LiBaF3 (space group Pm-3m)
functional: r²SCAN
electron DOS mass mde: 0.96 mₑ
effective conduction band density of states (300 K): 2.4e+19 cm⁻³
CB1–CB2 separation: 0.00 eV
effective mass of holes: 3.3 mₑ
density-of-states mass md* for holes: 14 mₑ
hole effective density of states (Nv) at room temperature: 1.3e+21 cm⁻³

Cu₂MgSiSe₄ (space group I-42m)
functional: r²SCAN
electron DOS mass mde: 0.17 mₑ
effective conduction band density of states (300 K): 1.7e+18 cm⁻³
CB1–CB2 separation: 0.70 eV
effective mass of holes: 0.91 mₑ
density-of-states mass md* for holes: 1.7 mₑ
hole effective density of states (Nv) at room temperature: 5.5e+19 cm⁻³

K3TlMn2Br9 (space group P-3m1)
functional: r2SCAN+U+rVV10
Fermi-level DOS projected onto Tl 6s orbitals (per eV per Tl atom): 0.65
Fermi-level DOS projected onto Tl 6p orbitals (per eV per Tl atom): 0.001
Fermi-level DOS projected onto Mn 3d orbitals (per eV per Mn atom): 0.072
Fermi-level DOS projected onto Br 4p orbitals (per eV per Br atom): 0.096

Mg₆AgGa₅ (space group Cmmm)
functional: r²SCAN
intraband plasma frequency: 7.76 eV
√⟨v_F²⟩: 11.5 ×10⁵ m/s
product of electrical resistivity ρ and carrier mean free path λ: 10.1 ×10⁻¹⁶ Ω m²
minimum plasma frequency: 7.48 eV
max. plasma freq.: 8.02 eV
resistivity × MFP along the best axis: 9.62 ×10⁻¹⁶ Ω m²

ZnMoF₆ (space group C2/m)
functional: r2SCAN+U
pressure derivative of the band gap: -18.6 meV/GPa
calculated band gap volume deformation potential: 0.58 eV
calculated dE_g^dir/d ln V: 0.51 eV
logarithmic volume derivative of the magnetic moment: 0.02
inverse volume compressibility: 31.3 GPa

Ra₂NpCmO₆ (space group C2/m)
functional: r²SCAN
VB1–VB2 splitting in the spin channel of the VBM: 0.48 eV

CsCuRhBr₆ (space group C2)
functional: HSE
calculated smallest direct gap: 1.86 eV

In₃Te (space group P6₃/mmc)
functional: r2SCAN+rVV10
density of states at the Fermi level with spin-orbit coupling: 0.39 per eV per atom